Simulation summary

H/Si(100)-(2×1) at one H per dimer atom, reaction Si-H* + MoCl5 → Si-Cl* + MoHCl4 at a full inhibitor layer of butylphosphonic acid (bound by BuPO3H2 + H* → PC4H10O3* + H2; 5.1 per nm²), less one molecule per cell,, 1.18 nm² cell, gas at 10 Pa by transition-state theory on rev-vdW-DF2//r2SCAN+rVV10 (remark: not checked against measurements; a structure isn't fully relaxed; from a constrained structure, not a true saddle; with estimated vibrations) -> decadic logarithm of the rate coefficient in s⁻¹ for reaction out of the adsorbed state at 400 °C -5.2
a-SiO<sub>2</sub> with an OH site density of 4.1 sites/nm², reaction O-[C2H6ClSi]* + MoO2Cl2 → O-MoOCl2(O[C2H6ClSi])* at a full inhibitor layer of dichlorodimethylsilane (bound by SiMe2Cl2 + H* → SiC2H6Cl* + HCl; 2.8 per nm²), less one molecule per cell,, 1.45 nm² cell, gas at 10 Pa by transition-state theory on ωB97M-V//r2SCAN+rVV10 (remark: not checked against measurements; an unconfirmed saddle; one patch of a glass that a learned potential made; the slab has a lower form; with estimated vibrations) -> decadic logarithm of the rate coefficient in s⁻¹ for reaction out of the adsorbed state at 400 °C -2.3
NH<sub>2</sub>/NH-terminated amorphous Si<sub>3</sub>N<sub>4</sub> (4.3 NH<sub>2</sub>/nm², 4.3 NH/nm²), reaction Ru(tmm)(CO)3 → Ru(tmm)(CO)2* + CO (Ru(tmm)(CO)3 = tricarbonyl(trimethylenemethane)ruthenium) at a full inhibitor layer of methanesulfonic acid (bound by MeSO3H + NH2* → CH3SO3* + NH3; 3.4 per nm²), less one molecule per cell,, 1.16 nm² cell, gas at 10 Pa by transition-state theory on rev-vdW-DF2//r2SCAN+rVV10 (remark: not checked against measurements; an unconfirmed saddle; its edge-sharing tetrahedra may be unusually reactive; one patch of a glass that a learned potential made; the slab has a lower form; with estimated vibrations) -> decadic logarithm of the rate coefficient in s⁻¹ for reaction out of the adsorbed state at 250 °C -5.7
a-Al<sub>2</sub>O<sub>3</sub> with an OH site density of 7.2 sites/nm², reaction Mo(CO)6 → Mo(CO)5* + CO at a full inhibitor layer of isopropanol (bound by iPrOH + OH* → C3H7O* + H2O; 3.6 per nm²), less one molecule per cell,, 1.11 nm² cell, gas at 10 Pa by transition-state theory on HSE06-D3(BJ)//r2SCAN+rVV10 (remark: not checked against measurements; one patch of a glass that a learned potential made; the slab has a lower form; with estimated vibrations) -> decadic logarithm of the rate coefficient in s⁻¹ for reaction out of the adsorbed state at 250 °C -2.9
monoclinic ZrO<sub>2</sub>(-111), hydroxylated (4.5 bridging OH per nm²), reaction O-[C5H13O2Si]* + Hf(NMe2)4 → O-Hf(NMe2)3* + [C5H13O2Si]NMe2* (Hf(NMe2)4 = tetrakis(dimethylamido)hafnium) at a full inhibitor layer of trimethoxy(propyl)silane (bound by Si(nPr)(OMe)3 + H* → SiC5H13O2* + CH4O; 2.3 per nm²), less one molecule per cell,, 1.33 nm² cell, gas at 10 Pa by transition-state theory on rev-vdW-DF2//r2SCAN+rVV10 (remark: not checked against measurements; from a constrained structure, not a true saddle; the true top may be higher; with estimated vibrations) -> decadic logarithm of the rate coefficient in s⁻¹ for reaction out of the adsorbed state at 250 °C -9.8
a-HfO<sub>2</sub> with an OH site density of 6.7 sites/nm², reaction Hf(NMe2)4 → HfC8H24N4(H)* (in which the surface's O-H bond parts, with what it took from the surface in brackets; Hf(NMe2)4 = tetrakis(dimethylamido)hafnium) at a full inhibitor layer of hexamethyldisilazane (bound by SiMe3(NHSiMe3) + H* → SiC3H9* + SiC3H11N; 2.5 per nm²), less one molecule per cell,, 1.19 nm² cell, gas at 10 Pa by transition-state theory on ωB97M-V//r2SCAN+rVV10 (remark: not checked against measurements; one patch of a glass that a learned potential made; with estimated vibrations) -> decadic logarithm of the rate coefficient in s⁻¹ for reaction out of the adsorbed state at 250 °C 7.8
bare W(110), reaction Hf(NO3)4 → HfN4O12* (with its ring open) at a full inhibitor layer of acetic acid (bound by AcOH → C2H3O2* + ½ H2; 7.4 per nm²), 1.48 nm² cell, gas at 10 Pa by transition-state theory on rev-vdW-DF2//r2SCAN+rVV10 (remark: not checked against measurements; a higher saddle may lie on the way; an unconfirmed saddle; its electronic state is in doubt; other bonds change too; the adsorbed precursor is ionized, so this holds only at about one per cell; the inhibitors move aside, over an unknown barrier; with estimated vibrations) -> decadic logarithm of the rate coefficient in s⁻¹ for reaction out of the adsorbed state at 250 °C 6.8
amorphous Ta2O5 with 4.7 OH per nm², reaction Ru(EtCp)(dmpd) → Ru(EtCp)* + dmpd* (Ru(EtCp)(dmpd) = (2,4-dimethylpentadienyl)(ethylcyclopentadienyl)ruthenium), 1.27 nm² cell, gas at 10 Pa by transition-state theory on ωB97M-V//r2SCAN+rVV10 (remark: r2SCAN+rVV10 missed its lab check on sticking probabilities; a lower path may exist; one patch of a glass that a learned potential made; the slab has a lower form; with estimated vibrations) -> decadic logarithm of the rate coefficient in s⁻¹ for reaction out of the adsorbed state at 250 °C -13.2
Ru (0001), bare, reaction HexSH → C6H13S* + H* (by C-H scission; HexSH = hexanethiol), 1.01 nm² cell, gas at 10 Pa by transition-state theory on rev-vdW-DF2//r2SCAN+rVV10 (remark: this method missed its lab check on sticking probabilities; a lower path may exist; with estimated vibrations) -> decadic logarithm of the rate coefficient in s⁻¹ for reaction out of the adsorbed state at 250 °C 6.7
Rh (111), bare, reaction BuSH → C4H9S* + H* (by C-H scission; BuSH = butanethiol), 0.99 nm² cell, gas at 10 Pa by transition-state theory on optB88-vdW//r2SCAN+rVV10 (remark: r2SCAN+rVV10 missed its lab check on sticking probabilities; a lower path may exist; its electronic state is in doubt; r2SCAN+rVV10's magnetism here may be an artefact; with estimated vibrations) -> decadic logarithm of the rate coefficient in s⁻¹ for reaction out of the adsorbed state at 250 °C 7.0
Mo (110), bare, reaction AlEt3 → AlEt2* + Et* (AlEt3 = triethylaluminium) at a full inhibitor layer of aniline (bound by aniline → C6H6N* + ½ H2; 2.6 per nm²), 1.54 nm² cell, gas at 10 Pa by transition-state theory on rev-vdW-DF2//r2SCAN+rVV10 (remark: not checked against measurements; an upper limit; from a constrained structure, not a true saddle; the inhibitors move aside, over an unknown barrier; the true top may be higher; with estimated vibrations) -> decadic logarithm of the rate coefficient in s⁻¹ for reaction out of the adsorbed state at 250 °C -15.9
amorphous TiO2 with 4.1 OH per nm², reaction Hf(MeCp)2Me(OMe) → Hf(MeCp)2(OMe)* + Me* (Hf(MeCp)2Me(OMe) = methoxo(methyl)bis(methylcyclopentadienyl)hafnium), 1.46 nm² cell, gas at 10 Pa by transition-state theory on rev-vdW-DF2//r2SCAN+rVV10 (remark: this method missed its lab check on sticking probabilities; a lower path may exist; one patch of a glass that a learned potential made; the saddle covers only part of the step; with estimated vibrations) -> decadic logarithm of the rate coefficient in s⁻¹ for reaction out of the adsorbed state at 250 °C 4.8
bare TiN(100), reaction [C5H4N]* + Ru(PhEt)(Et-chd) → [C5H4N]Ru(PhEt)* + Et-chd (Ru(PhEt)(Et-chd) = (1-ethyl-1,4-cyclohexadiene)(ethylbenzene)ruthenium) at a full inhibitor layer of pyridine (bound by pyridine → C5H4N* + ½ H2; 4.5 per nm²), less one molecule per cell,, 1.78 nm² cell, gas at 10 Pa by transition-state theory on rev-vdW-DF2//r2SCAN+rVV10 (remark: not checked against measurements; from a constrained structure, not a true saddle; its electronic state is in doubt; with estimated vibrations) -> decadic logarithm of the rate coefficient in s⁻¹ for reaction out of the adsorbed state at 250 °C -37.2